First-principles data

r2SCAN meta-GGA run on TlSrInO4 (space group P21/m), partner: Pt(111) finished: work of adhesion to Pt(111) by r2SCAN = 1.88 J/m², wetting ratio with Pt(111) by r2SCAN = 0.55, energy of the interface with Pt(111) by r2SCAN = 0.88 J/m²